Computed values

1. α-cristobalite SiO2(101) slab bearing 4.9 single silanols (≡Si-OH) per square nanometer of surface, band of the Si-O stretch of OH bonded to Hf and Si (one mode per cell) at the reacting site after the step O-HfBr3* + H2S → O-HfBr2(SH)* + HBr (earlier: HfBr4 binds at O-H and loses Br as HBr), computational cell 1.6 nm² in area: HSE06-D3(BJ) (remark: the product may have lower forms) mean bond length ⟨r⟩ of the stretching bonds 1.675 Å